MoSiC₂ in P3m1
functional: DFT (r2SCAN)
remark: doubtful
average DOS within approximately ±0.2 eV of the Fermi level: 0.258 states/eV per atom

D022 VAl₃, (100)-oriented surface, 9.4 Å film
functional: vdW-DF
average DOS within approximately ±0.2 eV of the Fermi level: 0.632 states/eV per atom